Q: What does GGA-PBEsol give for ZrO2 with the monoclinic P21/c structure, Ba acceptors on 6.25% of the cation sublattice, O-site vacancies (3.12%) providing charge compensation (clamped to the polar phase's (111) plane at +2% biaxial strain, in its own lowest orientation, one quasi-random Zr30Ba2O62 cell) (remark: not checked against measurements; the polar phase is strongly distorted)?
A: The energy relative to the polar Pca21 film is -5.5 meV per formula unit.

Q: What does DFT-LDA give for vacancy-compensated Sr-doped Pca2₁ Hf0.5Zr0.5O2, Sr on 3.12% of cation sites and vacancies on 1.56% of O sites (clamped to the polar phase's (001) plane at +1% biaxial strain, in its own lowest orientation, one quasi-random Zr16Hf15SrO63 cell) (remark: not checked against measurements)?
A: The energy relative to the polar Pca21 film is -5.3 meV per formula unit.

Task: estimate the r2SCAN+rVV10 result for ZrO2 with the monoclinic P21/c structure, Ga acceptors on 12.5% of the cation sublattice, O-site vacancies (3.12%) providing charge compensation (clamped to the polar phase's (001) plane at 0% biaxial strain, in its own lowest orientation, one quasi-random Zr28Ga4O62 cell) (remark: not checked against measurements; the polar phase is strongly distorted).
Answer: energy relative to the polar Pca21 film -9.2 meV per formula unit

Q: What does r²SCAN give for vacancy-compensated Gd-doped Pca2₁ HfO2, Gd on 12.5% of cation sites and vacancies on 3.12% of O sites (clamped to the polar phase's (001) plane at -2% biaxial strain, in its own lowest orientation, one quasi-random Hf28Gd4O62 cell) (remark: not checked against measurements)?
A: The energy relative to the polar Pca21 film is -24.0 meV per formula unit.

Q: What does HSE06 on r2SCAN+rVV10 geometries give for tetragonal (P42/nmc) Hf0.5Zr0.5O2 with Er on 6.25% of the cation sites and compensating vacancies on 1.56% of the O sites (clamped to the polar phase's (111) plane at 0% biaxial strain, in its own lowest orientation, one quasi-random Hf15Zr15Er2O63 cell) (remark: the same calculation in r2SCAN+rVV10 missed its lab check)?
A: The energy relative to the polar Pca21 film is 24.9 meV per formula unit.

Q: What does r²SCAN give for ZrO2 with the monoclinic P21/c structure, Ga acceptors on 6.25% of the cation sublattice, O-site vacancies (1.56%) providing charge compensation (clamped to the polar phase's (001) plane at -3% biaxial strain, in its own lowest orientation, one quasi-random Zr30Ga2O63 cell) (remark: not checked against measurements)?
A: The energy relative to the polar Pca21 film is -40.4 meV per formula unit.

Q: What does DFT-LDA give for polar orthorhombic (Pca21) HfO2 with Be on 3.12% of the cation sites and compensating vacancies on 1.56% of the O sites (clamped to the polar phase's (001) plane at 0% biaxial strain, in its own lowest orientation, one quasi-random Hf31BeO63 cell) (remark: not checked against measurements)?
A: The energy relative to the polar Pca21 film is -0.1 meV per formula unit.

Task: estimate the r²SCAN result for HfO2 with the monoclinic P21/c structure, Sc acceptors on 6.25% of the cation sublattice, O-site vacancies (1.56%) providing charge compensation (clamped to the polar phase's (001) plane at -1% biaxial strain, in its own lowest orientation, one quasi-random Hf30Sc2O63 cell) (remark: not checked against measurements).
Answer: energy relative to the polar Pca21 film -50.4 meV per formula unit

Task: estimate the DFT-LDA result for antipolar orthorhombic (Pbca) ZrO2 doped with 6.25 cat.% Er, charge-compensated by oxygen vacancies on 1.56% of the O sites (clamped to the polar phase's (001) plane at +2% biaxial strain, in its own lowest orientation, one quasi-random Zr30Er2O63 cell) (remark: not checked against measurements).
Answer: energy relative to the polar Pca21 film -20.3 meV per formula unit

Q: What does HSE06 on r2SCAN+rVV10 geometries give for vacancy-compensated Zn-doped Pca2₁ ZrO2, Zn on 3.12% of cation sites and vacancies on 1.56% of O sites (clamped to the polar phase's (001) plane at -2% biaxial strain, in its own lowest orientation, one quasi-random Zr31ZnO63 cell) (remark: not checked against measurements)?
A: The energy relative to the polar Pca21 film is -22.1 meV per formula unit.